Calculated properties

Calculations on a Zn atom (bonded to 4 O; 3.50 Å from the defect) at interstitial H (charge -1; as H on metal; nearest metals Zn at 1.8 Å, In at 1.9 Å, In at 2.8 Å, Ga at 2.8 Å and In at 3.1 Å) in low-density amorphous structure of InGaZnO4 at 5.24 grams per cubic centimetre with LAK on r2SCAN geometries (remark: such values missed their lab check; a learned potential made the glass; usually not the lowest form at this charge) yield a ⁶⁷Zn quadrupolar coupling constant C_Q of 19.8 MHz.
With r2SCAN + SOC, we obtain for As7Lu2Ni12 in No. 174 (r2SCAN structure) a G/A (ballistic) across (0001) of 0.408 ×10¹⁵ S/m², a G/A (ballistic) across (10-10) of 0.177 ×10¹⁵ S/m², a G/A (ballistic) across (11-20) of 0.178 ×10¹⁵ S/m² and a G/A (ballistic) across (10-11) of 0.382 ×10¹⁵ S/m².
With DFT (r2SCAN), we obtain for amorphous Al2O3 sandwiched between W(110) electrodes, with extra oxygen at an areal density of 6.2 atoms/nm² (interface 1) (remark: one small model of the interface; the same calculation in HSE06 failed its lab check on electron barriers) a valence band offset between the electrode Fermi level and the oxide VBM of 3.26 eV.
With LAK on r2SCAN geometries, we obtain for a Ga atom (bonded to 6 O; 3.44 Å from the defect) at interstitial H (charge +1; as a hydroxyl; nearest metals In at 2.4 Å, Ga at 2.5 Å, Ga at 2.6 Å, Ga at 2.8 Å and Ga at 3.0 Å) in amorphous indium gallium zinc oxide with an atomic ratio of In:Ga:Zn = 1:4:1 (remark: such values missed their lab check; a learned potential made the glass; the sign means little, as η is near 1) a gallium-71 quadrupolar coupling C_Q of 12.1 MHz.
With PBEsol + a Boltzmann size-effect model, we obtain for Cd2Lu in No. 191 ((10-10) top surface, current along [0001], single crystal with fully diffuse surfaces) (remark: not checked against measurements; its bulk resistivity comes from a calculation that missed its lab check; the phonons aren't converged; the lattice has imaginary phonons at 295 K in one or more functionals) a square-wire resistivity at 295 K and 5 nm linewidth of 21.6 μΩ·cm, a square-wire resistivity at 295 K and 10 nm linewidth of 17.2 μΩ·cm and a square-wire resistivity at 295 K and 20 nm linewidth of 15.1 μΩ·cm.
With r2SCAN molecular dynamics, we obtain for the recoil ejection of TiO from the surface of initially bare TiN(100), then modified (N replaced by O: 1.4 per nm²) (kick along the outward normal to the group TiO as a whole with ligands that it shared with its neighbours, which has 4 Ti-N and 4 O-Ti bonds to the surface and whose Ti lies 0.20 Å below the highest atom, 0.71 nm² cell at 0 K, one trajectory after a recoil of 11.17 eV) a maximum substrate atom displacement at the moment of TiO escape of 0.25 Å.
Calculations on the sublimation Cu2(C10H22N3)2(s) → Cu2(C10H22N3)2(g) (C10H22N3 has SMILES CC(C)N=C([N-]C(C)C)NC(C)C) (molecular crystal, space group C2/c, 2 formula units per primitive cell) with rev-vdW-DF2 (remark: this method missed its lab check on differences between like compounds; this functional's sublimation energies depend on the pseudopotentials) yield an E_sub (no ZPE or thermal corrections) of 146.0 kJ/mol, a ΔH_subl at 298 K (est., static energy less 2RT) of 141.0 kJ/mol, an energy required to separate the crystal into isolated molecules frozen at their crystal geometry of 155.2 kJ/mol and an energy change on relaxing an isolated molecule from its crystal geometry of -9.2 kJ/mol.
Calculations on the krypton–iodine neutral-atom pair in isolation (lowest electronic state found, classical scattering by the repulsive part of the potential, by centre-of-mass energy) with scalar-relativistic MP2 (remark: not checked against measurements) yield a diffusion cross-section Q⁽¹⁾ at E = 100 eV of 5.67 Å², a diffusion cross-section Q⁽¹⁾ at E = 300 eV of 3.43 Å², a diffusion cross-section Q⁽¹⁾ at E = 1000 eV of 1.85 Å² and a diffusion cross-section Q⁽¹⁾ at E = 3000 eV of 0.966 Å².
Calculations on the elementary step CHCHCH* → C2H2* + CH* on Si-terminated IrSi(011) (b < a < c setting) with r2SCAN+rVV10//rev-vdW-DF2 (remark: not checked against measurements) yield a reaction energy relative to isolated adsorbed species, without coadsorbate interactions of 1.20 eV.
With scalar-relativistic PBE0, we obtain for the boron–iodine neutral-atom pair in isolation (lowest electronic state found, relative to the separate atoms) (remark: not checked against measurements) an interatomic potential at 1.8 Å of -2.613 eV and an interatomic potential at 2 Å of -3.622 eV.
Calculations on an As dangling bond (backed by one As, one Ga and one In) with added OH near the interface of Al2O3 on As-terminated In0.5Ga0.5As(001) (0.9 Å into the In0.5Ga0.5As from interface 1, the upper As-terminated (001) face of In0.5Ga0.5As against Al2O3) with DFT (r2SCAN) (remark: one site in one model; the passivant doesn't stay bonded at the defect; the defect moves or rebonds away from this site; this method missed its lab check) yield an O-H bond length, charge state -1 of 0.964 Å, a harmonic O-H stretch wavenumber, charge state -1 of 3745 cm^-1, an anharmonic O–H stretching frequency, charge state -1 of 3550 cm^-1, a harmonic O–D stretching frequency, charge state -1 of 2726 cm^-1 and an O-D stretch frequency including anharmonicity, defect charge -1 of 2623 cm^-1.
With RPBE, we obtain for the Cu–vacancy pair in α-titanium (in the lowest form on its migration path) a solute local moment of 0.0 μB and a difference in total spin moment between the defective and perfect supercells, M(defect) − M(perfect) of 0.0 μB.